- ordered Mg0.75Zn0.25S (space group P4/mmm): WC (remark: doubtful: it includes the strain energy of another functional's geometry) formation energy from the elements -1.27 eV per atom
- ordered Hf0.75Ti0.25Se2 (space group P1): SCAN (remark: doubtful: it includes the strain energy of another functional's geometry) formation energy from the elements -1.25 eV per atom
- SnPdNi (space group I4/mmm): MACE-MPA-0 (machine-learned potential) formation energy from the elements -0.30 eV per atom
- ZnAu3Sc2Mg2 (space group P-4m2): PBEsol formation energy from the elements -0.66 eV per atom